{"formula": "bare, unpassivated amorphous InGaZnO4", "case": "surface Zn atom (bonded to 3 O, and to O of the adsorbate; 1.6 Å below the adsorbate-free surface's top heavy atom) beside intact adsorbed hexafluoroacetylacetone (enol), surface coverage 0.86 nm⁻²", "xc": "HSE06 ΔSCF on r2SCAN+rVV10 geometries", "remark": "its lab check passed, but had no case like this; one small patch, and a learned potential made the glass; at best metastable, as a reacted form is lower; a bond of the surface opens", "ΔE_B(Zn 2p3/2) relative to the substrate line [eV]": 0.14}